DFT results

At the LDA level, NaCl-type CeN shows a ρ of 8.39 g/cm^3, an energy above the convex hull of competing phases of -153 meV/atom and a N(EF) of 1.27 per eV per atom. When it is measured, the density is 8.09 g/cm³ (cubic, theoretical).